## non-crystalline InGaZnO4 formed by cooling at 270 kelvin per picosecond, O atom (bonded to 1 In, 1 Ga and 1 Zn at 1.83 to 2.04 Å), pristine, quenched model 5
r2SCAN results
remark: such values missed their lab check; a learned potential made the glass
quadrupole coupling C_Q of ¹⁷O: 4.80 MHz
field-gradient asymmetry η: 0.40